First-principles data

r²SCAN predicts that the (0001) surface of NbSi<sub>2</sub> (P6<sub>2</sub>22, #180) (C40 structure, 19.7 Å thick slab, relaxed (1×1) surface cell, cleaved at an interlayer spacing of 2.19 Å, mixed Nb–Si termination on both surfaces, topmost Si atom) (remark: r2SCAN probably overstates the clean faces' magnetism) has an outward displacement from the ideal bulk position of 0.03 angstrom, a displacement parallel to the surface from the ideal bulk site of 0.12 angstrom, a net Bader charge of -0.41 e and a closest Si–Si separation of 2.593 angstrom.

r²SCAN predicts that the (10-10) surface of Ti<sub>2</sub>AlC (P6<sub>3</sub>/mmc, #194) (MAX-phase structure, 15.9 Å slab, relaxed in the 1×1 cell, a corrugated cut whose sides interlock by 0.88 Å, with Al outermost on both sides, for the Ti atom 2.25 Å below the outermost atom) (remark: r2SCAN probably overstates the clean faces' magnetism) has an outward displacement from the ideal bulk position of -0.02 angstrom, a displacement parallel to the surface from the ideal bulk site of 0.00 angstrom, a net Bader charge of 1.48 e and a minimum Ti-C distance of 2.084 angstrom.

r²SCAN predicts that the (310) surface of Si (Fd-3m, #227) (18.1 Å slab, relaxed in a 1×1 surface cell, cleaved through an atomic plane whose atoms are split between the two faces, Si atom 1.15 Å below the topmost atom) has an outward displacement from the ideal bulk position of -0.46 angstrom, a displacement parallel to the surface from the ideal bulk site of 0.41 angstrom, a net Bader charge of -0.31 e and a closest Si–Si separation of 2.312 angstrom.

r²SCAN predicts that the (111) surface of TaN (Fm-3m, #225) (17.8 Å slab cleaved between layers 1.27 Å apart to expose Ta and N on opposite faces, positions optimized in the 1×1 cell, nitrogen lying 1.11 Å below the highest atom of the tantalum face) (remark: in r2SCAN the structure is unstable, or nearly so, even before it's strained; may depend on the slab's thickness; the slab may have begun to change phase, so it may depend on the thickness; the clean faces are a reconstruction, which may need heat to form; the slab has begun to turn into another phase) has an outward displacement from the ideal bulk position of 0.32 angstrom, a displacement parallel to the surface from the ideal bulk site of 1.77 angstrom, a net Bader charge of -1.89 e and a minimum N-Ta distance of 2.11 angstrom.

r²SCAN predicts that the (11-20) surface of Zn (P6<sub>3</sub>/mmc, #194) (interlayer spacing at the cut 1.30 Å, 15.7 Å relaxed slab (1×1), single face, Zn depth 0.02 Å below the outermost atom) (remark: may depend on the slab's thickness) has an outward displacement from the ideal bulk position of -0.26 angstrom, a displacement parallel to the surface from the ideal bulk site of 1.22 angstrom, a net Bader charge of 0.01 e and a closest Zn–Zn separation of 2.459 angstrom.

r²SCAN predicts that the (111) surface of Pb (Fm-3m, #225) (17.3 Å slab model cleaved across an interlayer gap of 2.88 Å, relaxed with (1×1) periodicity, Pb atom nearest the vacuum) has an outward displacement from the ideal bulk position of -0.06 angstrom, a displacement parallel to the surface from the ideal bulk site of 0.00 angstrom, a net Bader charge of 0.00 e and a closest Pb–Pb separation of 3.407 angstrom.

r²SCAN gives the (100) surface of VC (Fm-3m) (16.6 Å slab, relaxed in the 1×1 cell, cut between atomic planes 2.07 Å apart, with V and C outermost on both sides, for the V atom 2.17 Å below the outermost atom) an outward displacement from the ideal bulk position of -0.06 angstrom, a displacement parallel to the surface from the ideal bulk site of 0.00 angstrom, a net Bader charge of 1.57 e and a minimum V-C distance of 2.024 angstrom.

GGA-PBEsol predicts that the step along [001] on the (110) surface of Rh (Fm-3m) (unreconstructed, one layer high, from the vicinal (430) surface with terraces 9.3 Å wide, mean over the Rh atoms with 7 neighbours within 3.20 Å) has an outward displacement from the bulk position normal to the vicinal surface of -0.11 angstrom, a mean bond strain with respect to the bulk crystal of -2.2 % and a mean energy of the filled d states (E<sub>F</sub> set to zero) of -2.41 eV.

r2SCAN+rVV10 predicts that the (11-20) surface of C (P6<sub>3</sub>/mmc, #194) (graphitic structure, 16.0 Å slab, relaxed in the 1×1 cell, cut between atomic planes 1.23 Å apart, for the C atom 2.09 Å below the outermost atom) (remark: may depend on the slab's thickness; the clean faces are a reconstruction, which may need heat to form) has an outward displacement from the ideal bulk position of 0.01 angstrom, a displacement parallel to the surface from the ideal bulk site of 0.25 angstrom, a net Bader charge of 0.02 e and a closest C–C separation of 1.398 angstrom.

r²SCAN gives the (01-12) surface of Pd2Al3 (P-3m1) (D513 structure, 16.9 Å slab, relaxed in the 1×1 cell, cut between atomic planes 1.93 Å apart, with Pd and Al outermost on both sides, for the Pd atom 0.23 Å below the outermost atom) (remark: the indices depend on the axes' setting, which may be turned 180° about c from the usual one) an outward displacement from the ideal bulk position of -0.06 angstrom, a displacement parallel to the surface from the ideal bulk site of 0.04 angstrom, a net Bader charge of -2.06 e and a minimum Pd-Al distance of 2.469 angstrom.

GGA-PBEsol gives a kink in the step along [010] on the (100) surface of TiN (Fm-3m) (unreconstructed, from the vicinal (13 -1 3) surface with kinks 6.3 Å apart and terraces 9.1 Å wide, the sort of kink that has 0.5 fewer N atoms than the crystal and its terraces would have, for the Ti atom with 3 neighbours within 2.53 Å) an outward displacement from the bulk position normal to the vicinal surface of -0.13 angstrom, a mean bond strain with respect to the bulk crystal of -8.0 % and a mean energy of the filled d states (E<sub>F</sub> set to zero) of -3.08 eV.

r²SCAN predicts that the (001) surface of TaP (I41md) (NbAs-type structure, 17.1 Å slab, relaxed in the 1×1 cell, cut between atomic planes 1.90 Å apart, with Ta outermost on one side and P on the other, on the side cut with P outermost, for the outermost P atom) (remark: r2SCAN probably overstates the clean faces' magnetism; the clean faces are a reconstruction, which may need heat to form) has an outward displacement from the ideal bulk position of 0.04 angstrom, a displacement parallel to the surface from the ideal bulk site of 0.00 angstrom, a net Bader charge of -1.04 e and a minimum P-Ta distance of 2.539 angstrom.

r²SCAN predicts that the (101) surface of ZrAl<sub>3</sub> (I4/mmm, #139) (D0₂₂-related D0₂₃ type, 15.6 Å thick slab relaxed in a 1×1 surface cell, cleaved between planes spaced 0.49 Å, Al-terminated on both faces, at one face, Al atom 1.05 Å beneath the topmost atom) has an outward displacement from the ideal bulk position of -0.04 angstrom, a displacement parallel to the surface from the ideal bulk site of 0.02 angstrom, a net Bader charge of -0.41 e and a closest Al–Al separation of 2.8 angstrom.

GGA-PBEsol predicts that a kink in the B step (close-packed, with a triangular microfacet) on the (111) surface of Co (Fm-3m) (unreconstructed, from the vicinal (13 15 7) surface with kinks 8.6 Å apart and terraces 7.1 Å wide, mean over the Co atoms with 7 neighbours within 2.94 Å) has an outward displacement from the bulk position normal to the vicinal surface of -0.11 angstrom, a mean bond strain with respect to the bulk crystal of -2.2 %, a mean energy of the filled d states (E<sub>F</sub> set to zero) of -2.00 eV and an on-site magnetic moment m of 1.79 μB.

r²SCAN gives the (111) surface of BeTe (F-43m) (19.6 Å slab, relaxed in the 1×1 cell, cut between atomic planes 2.45 Å apart, with Be outermost on one side and Te on the other, on the side cut with Be outermost, for the Te atom 0.40 Å below the outermost atom) (remark: may depend on the slab's thickness) an outward displacement from the ideal bulk position of 0.10 angstrom, a displacement parallel to the surface from the ideal bulk site of 0.00 angstrom, a net Bader charge of -1.68 e, a minimum Te-Be distance of 2.346 angstrom and an on-site magnetic moment m of 0.03 μB.

r²SCAN gives the (210) surface of SrO (Fm-3m) (16.2 Å slab, relaxed in the 1×1 cell, cut between atomic planes 1.15 Å apart, with Sr and O outermost on both sides, for the O atom 1.21 Å below the outermost atom) (remark: may depend on the slab's thickness) an outward displacement from the ideal bulk position of -0.12 angstrom, a displacement parallel to the surface from the ideal bulk site of 0.09 angstrom, a net Bader charge of -1.51 e and a minimum O-Sr distance of 2.351 angstrom.

r²SCAN gives the (110) surface of AlP (F-43m) (19.4 Å slab, relaxed in the 1×1 cell, cut between atomic planes 1.94 Å apart, with Al and P outermost on both sides, for the outermost P atom) an outward displacement from the ideal bulk position of 0.17 angstrom, a displacement parallel to the surface from the ideal bulk site of 0.12 angstrom, a net Bader charge of -1.98 e and a minimum P-Al distance of 2.311 angstrom.

r²SCAN gives the (100) surface of NiSi (Pnma, #62) (MnP-type structure (b < a < c), 15.3 Å slab relaxed in a 1×1 cell, cleaved between atomic planes 0.73 Å apart, Si-terminated on both sides, Si atom 2.43 Å below the outermost atom) (remark: may depend on the slab's thickness) an outward displacement from the ideal bulk position of 0.03 angstrom, a displacement parallel to the surface from the ideal bulk site of 0.02 angstrom, a net Bader charge of 0.53 e and a minimum Si-Ni distance of 2.254 angstrom.

r²SCAN predicts that the (10-11) surface of Y (P6<sub>3</sub>/mmc, #194) (16.7 Å slab model cut between planes separated by 2.32 Å, positions optimized in a (1×1) cell, yttrium site 0.40 Å deeper than the outermost atom) (remark: a lower, probably false magnetic state was set aside) has an outward displacement from the ideal bulk position of -0.08 angstrom, a displacement parallel to the surface from the ideal bulk site of 0.05 angstrom and a closest Y–Y separation of 3.485 angstrom.

r²SCAN predicts that the (211) surface of TiC (Fm-3m) (15.9 Å slab, relaxed in the 1×1 cell, a cut that shares one atomic plane's atoms between the two sides, with C outermost on one side and Ti on the other, on the side cut with Ti outermost, for the Ti atom 1.69 Å below the outermost atom) (remark: may depend on the slab's thickness; r2SCAN probably overstates the clean faces' magnetism; the clean faces are a reconstruction, which may need heat to form) has an outward displacement from the ideal bulk position of -0.09 angstrom, a displacement parallel to the surface from the ideal bulk site of 0.06 angstrom, a net Bader charge of 1.67 e, a minimum Ti-C distance of 2.042 angstrom and an on-site magnetic moment m of 0.18 μB.

r²SCAN gives the (111) surface of BN (F-43m, #216) (18.8 Å slab cleaved between layers 1.56 Å apart to expose B and N on opposite faces, positions optimized in the 1×1 cell, nitrogen lying 2.49 Å below the highest atom of the boron face) (remark: may depend on the slab's thickness; the slab has begun to turn into another phase) an outward displacement from the ideal bulk position of 0.03 angstrom, a displacement parallel to the surface from the ideal bulk site of 0.00 angstrom, a net Bader charge of -2.26 e, a minimum N-B distance of 1.556 angstrom and an on-site magnetic moment m of 0.01 μB.

r²SCAN gives the (100) surface of IrSi (Pnma, #62) (MnP-type, b < a < c convention, 16.6 Å slab, 1×1-relaxed, 0.76 Å spacing between the planes at the cut, Si outermost on both faces, first-layer Si atom) an outward displacement from the ideal bulk position of -0.22 angstrom, a displacement parallel to the surface from the ideal bulk site of 0.07 angstrom, a net Bader charge of 1.14 e and a minimum Si-Ir distance of 2.354 angstrom.

r²SCAN gives the (001) surface of TiO<sub>2</sub> (I4<sub>1</sub>/amd, #141) (anatase structure, 19.2 Å slab, relaxed in the 1×1 cell, cut between atomic planes 1.58 Å apart, with O outermost on both sides, for the O atom 0.93 Å below the outermost atom) an outward displacement from the ideal bulk position of -0.02 angstrom, a displacement parallel to the surface from the ideal bulk site of 0.18 angstrom, a net Bader charge of -1.19 e and a minimum O-Ti distance of 1.938 angstrom.

r²SCAN gives the (101) surface of ZrSi<sub>2</sub> (Cmcm, #63) (C49 structure, axes c < a < b, 13.0 Å slab, relaxed in the 1×1 cell, a cut that shares one atomic plane's atoms between the two sides, with Si outermost on one side and Zr and Si on the other, on the side cut with Zr and Si outermost, for the Si atom 1.04 Å below the outermost atom) (remark: may depend on the slab's thickness) an outward displacement from the ideal bulk position of -0.86 angstrom, a displacement parallel to the surface from the ideal bulk site of 1.50 angstrom, a net Bader charge of -0.35 e and a closest Si–Si separation of 2.386 angstrom.